Calculated properties

ZrO2 (polar orthorhombic Pca2₁) doped with Ga on 6.25% of the cation sublattice and charge-balanced by vacancies on 1.56% of O sites (film constrained in plane to the (111) net of the polar phase, biaxially strained by +1%, own lowest-energy orientation, alloy modeled by one Zr30Ga2O63 SQS) was studied in HSE06 on r²SCAN+rVV10 geometries (remark: not checked against measurements), where its highest filled level relative to the polar Pca21 film's (aligned at the anions) equals 0.00 eV and its lowest empty level relative to the polar Pca21 film's (aligned at the anions) equals 0.00 eV.
Within HSE06 on r²SCAN+rVV10 geometries, ZrO2 + 12.5 at.% Y (cation basis), orthorhombic Pbca, antipolar, with 3.12% of O sites empty to balance the dopant charge (film constrained in plane to the (001) net of the polar phase, biaxially strained by -2%, own lowest-energy orientation, alloy modeled by one Zr28Y4O62 SQS) (remark: not checked against measurements; a more distorted form of the stress-free polar phase is lower) is found to have a highest filled level relative to the polar Pca21 film's (aligned at the anions) of -0.16 eV and a lowest empty level relative to the polar Pca21 film's (aligned at the anions) of 0.08 eV.